Computed values

| formula | space group | system | functional | remark | lowest zone-center optical phonon frequency (negative if imaginary) [cm⁻¹] |
|---|---|---|---|---|---|
| NiW3 | Fm-3m | - | DFT-PBEsol | - | 103.5 |
| TiMo | Cmmm | +1% strain along [010], no Poisson relaxation | DFT-PBE | - | 163.9 |
| Mg2LaNbO6 | Fm-3m | - | DFT-PBEsol | - | -296.7 |
| KLaRu2O6 | Amm2 | +3% equibiaxial strain in (001) | DFT-PBEsol | - | 100.1 |
| orthorhombic SiSe2 | - | +1.5% equibiaxial strain in (001) | DFT (LDA) | doubtful: it relaxed to a cell whose proportions differ from the given one's by over 8% | 43.97 |
| InGaAsBi | P3m1 | - | SevenNet-l3i5 (machine-learned potential) | - | 40.73 |
| Ni2OS | R-3m | - | PET-OMat-S (machine-learned potential) | - | 159.2 |
| ZnO | F-43m | +3% biaxial strain in the (111) plane | PET-OMat-S (machine-learned potential) | - | 328.5 |
| ordered Hg0.5Zn0.5S | P3m1 | at p = 2 GPa | Stillinger-Weber (force field) | - | 80.83 |
| SiGe | R3m | +0.8% biaxial strain in the (0001) plane | GFN1-xTB (tight binding) | - | 72.59 |
| L21 TiAlRu2 | - | - | DFT-PBEsol | - | 190.4 |
| VCo2Pb | Fm-3m | - | DFT-PBE | - | 168.2 |